Computed values

* CdInGaSe4 (space group I-4): r2SCAN+rVV10 calculated band gap Eg 1.32 eV
* K2PtCl6-type K2SiH6: G0W0 with spin-orbit coupling calculated band gap Eg 4.82 eV
* KI2O5F (space group Pc): r2SCAN+rVV10 calculated band gap Eg 3.51 eV
* tetragonal LaCdAsO (space group P4/nmm): r2SCAN calculated band gap Eg 1.59 eV